DFT results

HISS gives interstitial hydrogen near the interface between amorphous Al<sub>2</sub>O<sub>3</sub> and the underlying amorphous InGaZnO<sub>4</sub> (distance to interface 1 = 4.5 Å, in a-InGaZnO<sub>4</sub>, CN(O) = 1 at q = +1, CN(Ga) = 1 at q = -1, E<sub>F</sub> - E<sub>VBM</sub>(a-InGaZnO<sub>4</sub>) = 0, μ referenced to H<sub>2</sub> molecules) (remark: one site in one model; the H stays a proton, with its electrons on the stack's own atoms; not checked against measurements) an E^f (q = 0) of 1.03 eV.

ωB97M-V/SMD//B3LYP-D4 with no outer waters predicts that aqueous [Fe(CN)(H2O)5]⁺ (octahedral, quintet, ligand bound by 1 C; ligand, in any protonation state: cyanide) has a Wiberg bond order of the Fe–C bond to the ligand of 0.36, a lowest Fe–H2O bond order (Wiberg) of 0.13 and a highest Wiberg bond index (WBI) between Fe and a coordinated water molecule of 0.15.

HSE06 hybrid DFT predicts that the N-B pair (N<sub>Si</sub>–B<sub>Si</sub>) in silicon-I (charge -1, spin 1/2, about C3v symmetry, nucleus: Si with 4 Si at 2.36 Å, 5.59 Å from the atom with the most spin, mean of 3 alike) (remark: sensitive to the k-mesh; the isotropic part lacks core polarization) has a ²⁹Si principal hyperfine coupling constant (smallest in magnitude) of -27.4 MHz, a ²⁹Si A-tensor principal component of second-largest magnitude of -27.7 MHz and a largest-magnitude principal value of the ²⁹Si hyperfine tensor of -32.2 MHz.

rev-vdW-DF2 predicts that the CH<sub>2</sub>C(C)CH<sub>2</sub>* + O* → CH<sub>2</sub>C(C)CH* + OH* step on the (0001) surface of Ru (remark: this method missed its lab check) has an energy barrier measured from the isolated adsorbed reactants of 1.70 eV.

rev-vdW-DF2 gives SiHI(a) → SiH(a) + I(a) on the Si-terminated (112) face of the tetragonal polymorph of WSi<sub>2</sub> (remark: this method missed its lab check; no saddle was found on the path) an E<sub>a</sub> along the proposed path (from the adsorbed reactant) of 0.09 eV.

r2SCAN meta-GGA predicts that H trapped at a vacancy of Ti in TiSi2 (space group Cmcm) (H next to 2 Si and 2 Ti) has an energy quantum of the softest of the three localised hydrogen vibrations with the host held fixed of 89 meV, an energy quantum of the second-highest of the three localised hydrogen vibrations with the host held fixed of 101 meV and a highest vibrational mode energy ħω of H (host atoms fixed) of 140 meV.

r2SCAN meta-GGA predicts that an O atom (bonded to 2 In and 2 Zn; 3.52 Å from the defect) at interstitial H (charge -1; as a hydroxyl; nearest metals Zn at 2.5 Å, Ga at 2.6 Å, Zn at 2.6 Å, Ga at 2.8 Å and In at 2.8 Å) in non-crystalline InGaZnO<sub>4</sub> formed by cooling at 270 kelvin per picosecond (remark: such values missed their lab check; a learned potential made the glass; it may ionize in a larger cell; metals trap two of the electrons, and in HSE06 such forms are almost never as stable as charge +1) has a ¹⁷O NMR quadrupolar coupling parameter C_Q of 2.08 MHz and a η<sub>Q</sub> of 0.51.

transition-state theory on r2SCAN+rVV10 gives isolated Mo_ad on Ir(111) (biaxial tension, ε = 3%) (remark: not checked against measurements; the program warned about an electronic state) a jump rate per path along the easiest diffusion direction at 25 °C of 79 s⁻¹, a jump rate per path along the easiest diffusion direction at 100 °C of 11000 s⁻¹, a jump rate per path along the easiest diffusion direction at 250 °C of 3e+06 s⁻¹ and a jump rate per path along the easiest diffusion direction at 400 °C of 6.9e+07 s⁻¹.

RPBE + transition-state theory with a kT/h prefactor predicts that threefold-coordinated Si atom bonded to two Si and one O, close to the interface of HfO<sub>2</sub>/SiO<sub>2</sub> on Si(001) (0.5 Å into the Si from interface 4, the lower (001) face of Si against SiO2, total charge 0, reaction: Si-H + H2O → Si-OH + H2) (remark: one path at one site in one model; more than one step, with one saddle converged; not checked against measurements) has a log10 k<sub>f</sub> (k<sub>f</sub> in s⁻¹, ZPE-corrected) at 125 °C of -13.8 and a log10 k<sub>f</sub> (k<sub>f</sub> in s⁻¹, ZPE-corrected) at 400 °C of -2.7.

transition-state theory on optB88-vdW//r2SCAN+rVV10 predicts that the reaction O-H* + HfCp2Cl2 → O-Hf(C5H5)2Cl* + HCl (HfCp2Cl2 = dichlorobis(cyclopentadienyl)hafnium) at a full inhibitor layer of (dimethylamino)trimethylsilane (bound by SiMe3(NMe2) + H* → SiC3H9* + C2H7N; 2.5 per nm²), less one molecule per cell, on amorphous HfO<sub>2</sub> surface with an OH density of 6.7 nm⁻² (1.19 nm² periodic slab, gas held at 10 Pa) (remark: not checked against measurements; from a constrained structure, not a true saddle; one patch of a glass that a learned potential made; with estimated vibrations) has a log₁₀ of the net reaction rate per surface site (s⁻¹) at 150 °C, side reactions ignored of -4.6, a log₁₀ of the net reaction rate per surface site (s⁻¹) at 250 °C, side reactions ignored of -3.2 and a log₁₀ of the net reaction rate per surface site (s⁻¹) at 350 °C, side reactions ignored of -2.7.

r2SCAN meta-GGA gives the C-C pair (C<sub>Si</sub>–C<sub>Si</sub>) in α-quartz silica (space group P3<sub>2</sub>21, no. 154) (charge +1, C1 symmetry, local vibrational mode: the 4th highest of 5) (remark: its lab check passed, but had no case like this; may lie within the host's longitudinal optical band) a mode frequency (harmonic) of 1290 1/cm, a harmonic LVM frequency ω of the doubly ¹³C-labeled defect (both ¹²C replaced) of 1269 1/cm and a ¹⁸O-labelled mode wavenumber in the harmonic approximation (label replacing one ¹⁶O at 1.33 Å from the C of the defect) of 1279 1/cm.

DFT (PBEsol) gives δ-Ni2Al3 (space group P-3m1) (remark: not checked against measurements) a combined area of the spin-up and spin-down Fermi surfaces of 22.7 Å⁻², a mean Fermi velocity v<sub>F</sub> of 7.93 ×10⁵ m/s and a Fermi-level DOS per atom of 0.269 states/(eV atom).